* amorphous InGaZnO4 of low density (5.24 g/cm³), Ga atom (bonded to 4 O; 3.41 Å from the defect) at an O vacancy holding two H (charge 0; as two H on metals; the missing O was bonded to 2 In and 2 Zn; nearest metals In at 1.9 Å, In at 2.2 Å, Zn at 2.3 Å, Zn at 2.3 Å and Ga at 3.4 Å): r2SCAN (remark: not checked against measurements; a learned potential made the glass; with the core hole its sign may differ) ΔEB(Ga 1s, initial state) with respect to the pristine-film Ga average 0.25 eV, initial-state contribution to the Ga 1s binding energy shift, referenced to the same atom with no defect present 0.08 eV